formula  symmetry  system  functional  remark  result
gallium(III) arsenide  F-43m  Fe substituting for Ga at the (110) antiphase boundary, after sliding sideways from the ideal structure, charge 0  r²SCAN  an electronic state is unsure; a structure wasn't relaxed in its final electronic state  Q_Bader(Fe), site nearest the fault plane 0.57 e; shortest interatomic distance from Fe at the site adjacent to the fault plane (closest site) 2.407 Å; Q_Bader(Fe), far from the fault 0.84 e; shortest interatomic distance to Fe at a site far from the fault 2.426 Å; V_rel (far from the fault) -0.9 Å^3
free pair of neutral lithium and mercury atoms  -  lowest electronic state found, the interaction energy over the bare nuclei's repulsion  scalar-relativistic r²SCAN  not checked against measurements  screening function φ(1.5 Å) 0.00262; screening function φ(1.6 Å) 0.00197; screening function φ(1.8 Å) 0.00110; screening function φ(2 Å) 0.000522; screening function φ(2.2 Å) 0.000176; screening function φ(2.4 Å) -2.25e-05
gas-phase reaction Ir(thd)(CO)2 + H2 → IrH(CO)2 + Hthd  -  thd: 2,2,6,6-tetramethyl-3,5-heptanedionato  ωB97M(2)//PBE0-D3(BJ)  not checked against measurements; the saddle lies below the separated products; oxidative addition wasn't searched  enthalpy of activation, ΔH‡, at T = 298 K for a single step, with separated reactants as the zero of enthalpy 137.3 kJ mol⁻¹
wurtzite BeO  P63mc  interstitial H next to interstitial H, in its lowest form at each charge  HSE  the pair may not be bound; not checked against measurements  (0/+2) charge transition level above the VBM 3.97 eV; dε(+2/0)/dP, referenced to the VBM -7 meV/GPa; d(EC − ET)/dp, +2/0 level 57 meV/GPa
the gas-phase reaction TiCl4(PH3) → TiCl4 + PH3  -  -  CCSD(T)//PBE0-D3(BJ)  not checked against measurements  bond dissociation enthalpy at 298 K 15.9 kJ mol⁻¹
monoclinic hafnium dioxide  -  Co_i, charge +2, spin 1/2, about Ci symmetry, nucleus: Hf with 7 O at 2.02 to 2.27 Å, 3.29 Å from the atom with the most spin, mean of 2 alike  r²SCAN on HSE06 geometries  hardly checked against measurements for such a metal; the isotropic part lacks core polarization  isotropic hyperfine coupling constant of ¹⁷⁷Hf 3.44 MHz; ¹⁷⁷Hf anisotropic hyperfine parameter b (A∥ = a + 2b) 0.25 MHz
Ir(CO)* → Ir* + CO* on the Ir(211) surface  -  -  r²SCAN+rVV10//rev-vdW-DF2  the same calculation in rev-vdW-DF2 missed its lab check  activation energy (Ea) relative to the adsorbed reactant state 0.46 eV
sinoite (disilicon dinitride oxide)  -  Zn_i  r²SCAN with HSE06 band edges  a lower state may be missing; an unsure finite-size correction; the host's gap may be too narrow  (+1/+2) charge transition level above the VBM 2.98 eV; (+1/+2) charge transition level below the CBM 3.63 eV
one fluorine atom incorporated on the silicon sublattice in the outermost plane of the silicon-terminated (111) face of NiSi2  -  F relaxes off the site  r²SCAN+rVV10 on rescaled rev-vdW-DF2 geometries  the same calculation in rev-vdW-DF2 missed its lab check on pure metals  energy to replace one silicon atom with fluorine, referred to gaseous HF less half a molecule of H2 and to solid silicon 1.00 eV; segregation energy E_seg with respect to the same type of site at a depth of 4.6 Å (negative if this site is favoured) -0.88 eV
free pair of neutral rubidium and cadmium atoms  -  lowest electronic state found, head-on collision, by centre-of-mass energy  scalar-relativistic ωB97M-V  not checked against measurements  apsis of the collision at 1000 eV 0.678 Å; apsis of the collision at 3000 eV 0.4771 Å
2H-tungsten disulphide  P6_3/mmc  vanadium substituting for W, with the pure elements as reservoirs  rev-vdW-DF2 with HSE06 band edges  not checked against measurements  energy of defect formation with the Fermi level at the gap centre -0.79 eV; energetically most favorable charge state, Fermi level halfway between VBM and CBM -1 e
N dopant at the O site of amorphous In-Ga-O with cation ratio In:Ga = 3:1  -  at an O site originally bonded to Ga at 1.82 Å, In at 2.23 Å, In at 2.24 Å  HISS  a learned potential made the glass; not checked against measurements, and a related check on crystals missed; a single hole may be bound too weakly; one site in one model  donor ionization energy (0/+1) 0.94 eV; (-1/0) charge transition level below the CBM 0.76 eV; (0/+1) charge transition level above the VBM 2.27 eV; acceptor ionization energy (-1/0) 2.44 eV
gaseous NbBr2  -  name: niobium dibromide  B2GP-PLYP-D3(BJ)//ωB97X-D3(BJ)  the doublet is spin-contaminated, so the true gap may differ much  doublet–quartet electronic energy gap (ED − EQ) 0.55 eV
lutetium monosilicide  Cmcm  jump of one matrix lutetium atom into an adjacent vacant lutetium site, 3.58 Å jump with fractional vector -0.5, 0.22, -0.5  RPBE + a wind-force scattering model  the same calculation in r2SCAN missed its lab check; its sign is often wrong in transition metals  K (= Z*w·ρ, j ∥ jump direction, negative along the electron flow) -172 μΩ·cm
the gas-phase abstraction TiBr4 + SiH3 → TiBr3 + SiH3Br  -  -  collision theory for hard spheres 5 Å across  not checked against measurements; no saddle was found, and the real rate may be far lower  upper limit to log₁₀ k at 100 °C (high-pressure limit, k in cm³ molecule⁻¹ s⁻¹) -9.4; upper limit to log₁₀ k at 200 °C (high-pressure limit, k in cm³ molecule⁻¹ s⁻¹) -9.3; upper limit to log₁₀ k at 300 °C (high-pressure limit, k in cm³ molecule⁻¹ s⁻¹) -9.3; upper limit to log₁₀ k at 400 °C (high-pressure limit, k in cm³ molecule⁻¹ s⁻¹) -9.3
free pair of neutral lithium and zinc atoms  -  lowest electronic state found  scalar-relativistic r²SCAN  -  HOMO eigenvalue at an interatomic distance of 1.3 Å -3.19 eV; HOMO eigenvalue at an interatomic distance of 1.4 Å -3.04 eV; HOMO eigenvalue at an interatomic distance of 1.5 Å -2.91 eV; HOMO eigenvalue at an interatomic distance of 1.6 Å -2.79 eV; HOMO eigenvalue at an interatomic distance of 1.8 Å -2.61 eV; HOMO eigenvalue at an interatomic distance of 2 Å -2.91 eV
calcium difluoride  Fm-3m  Si_Ca  DD-RSH-CAM  the host's gap may be too wide  (0/+2) charge transition level above the VBM 9.52 eV; (0/+2) charge transition level below the CBM 3.82 eV; acceptor ionization energy (-1/0) 10.57 eV; (-1/0) charge transition level below the CBM 2.78 eV; (-4/-3) charge transition level above the VBM 12.17 eV; (-4/-3) charge transition level below the CBM 1.17 eV
amorphous La2O3 on amorphous SiO2  -  O atom (bonded to 2 Si at 1.63 to 1.68 Å and 1 La at 2.80 Å; 1.4 Å into the amorphous SiO2 from the interface) in a stack  HSE  one small model of the interface  IAO-derived net atomic charge q(O) in the ground state -0.90 e
hydroxylated monoclinic ZrO2(-111), with 4.5 bridging OH per nm²  -  reaction [C6H6N]* + Ru(tmm)(CO)3 → [C6H6N]Ru(tmm)(CO)2* + CO (Ru(tmm)(CO)3 = tricarbonyl(trimethylenemethane)ruthenium) at a full inhibitor layer of aniline (bound by aniline + OH* → C6H6N* + H2O; 2.3 per nm²), 1.33 nm² cell, gas at 10 Pa  transition-state theory on ωB97M-V//r²SCAN+rVV10  not checked against measurements; an unconfirmed saddle; the separated products may be too high; with estimated vibrations  log10 of the net rate per site in s⁻¹ at 150 °C, for this reaction in the absence of competing ones -12.0; log10 of the net rate per site in s⁻¹ at 250 °C, for this reaction in the absence of competing ones -9.8; log10 of the net rate per site in s⁻¹ at 350 °C, for this reaction in the absence of competing ones -8.3
gas-phase dissociative electron attachment e⁻ + EtCOMe → CH3CHC(O)CH3 + H⁻  -  parent molecule: 2-butanone  B2GP-PLYP-D3(BJ)//ωB97X-D3(BJ)  not checked against measurements  thermodynamic threshold (T = 0 K) 3.27 eV
dehydrated a-SiO2 (strained, exposed Si sites, 1.4 free OH nm⁻²)  -  C atom (in C2H6Al; bonded to 3 H and Al; one of 2 alike) of reacted AlMe3 (split into C2H6Al (on O) and CH3 (on Si)), coverage 0.69 per nm²  r²SCAN ΔSCF on r²SCAN+rVV10 geometries  its lab check passed, but had no case like this; one small patch, and a learned potential made the glass; the surface is metastable, as it has a lower form; other products may be lower  carbon 1s ionisation energy referred to the adsorbate-free surface's vacuum level after calibration against a single measured line 288.93 eV
cyclic CCCCH(O)CH adsorbed on the Ru(10-15) surface  -  -  rev-vdW-DF2  -  shortest O-Ru distance (adsorbate O, surface Ru) 2.06 Å; shortest C-Ru distance (adsorbate C, surface Ru) 2.07 Å; O-C bond length of the adsorbed species 1.47 Å; maximum C–H bond distance in the adsorbate 1.10 Å; r_max(C–C), adsorbate-internal bonds 1.54 Å
amorphous In-Ga-Zn oxide (In:Ga:Zn = 1:3:2)  -  O atom (neighbours Ga at 1.79 Å (which has 3 O), Ga at 1.99 Å (5 O), In at 2.14 Å (5 O); 2.1 Å from the defect) at an O vacancy (charge +1; the missing O was bonded to 2 Ga and 1 Zn; nearest metals Zn at 2.0 Å, Ga at 2.3 Å, Ga at 2.4 Å, Ga at 3.0 Å and In at 3.4 Å)  r²SCAN  not checked against measurements; a learned potential made the glass; this form is never the stable one in HSE06  isotropic ¹⁷O hyperfine constant a_iso -70.0 MHz; ¹⁷O hyperfine principal value (smallest in magnitude) -57.0 MHz; ¹⁷O hyperfine coupling Ayy (intermediate-magnitude principal value) -57.0 MHz; largest-magnitude principal value of the ¹⁷O hyperfine tensor -97.0 MHz
SiHN(C(CH3)(NCH3))(CH3) adsorbed on Ru/Si-terminated CsCl-type RuSi(110)  -  -  rev-vdW-DF2  this method missed its lab check  formation energy relative to CH4(g), NH3(g), SiH4(g) and H2(g) 2.40 eV